Computed values

Calculations on the reaction 1/2 I2(g) → I(surface) on I adsorbed on clean Ge(100)-p(2×2) with tilted dimers, 12.5 atoms/nm² (1.28 nm² slab cell) with HSE06//r2SCAN+rVV10 (remark: r2SCAN+rVV10 missed its lab check on metals; a lower structure may exist; a rebuilt layer, which a real surface needn't reach) yield a cumulative average reaction energy up to this coverage, starting from zero of -0.73 eV and an average reaction energy from 9.4 per nm² to this coverage of -0.28 eV.
Calculations on the reaction H(surface) + HI(g) → I(surface) + H2(g) on 4H-SiC(0001), with one H on each top Si atom, after replacing 3.1 H per nm² by I (0.98 nm² cell) with rev-vdW-DF2//r2SCAN+rVV10 (remark: r2SCAN+rVV10 missed its lab check on metals; on the hexagonally stacked one of this polytype's two terraces) yield a cumulative average reaction energy up to this coverage, starting from zero of -0.82 eV and an average reaction energy from 1.0 per nm² to this coverage of -0.83 eV.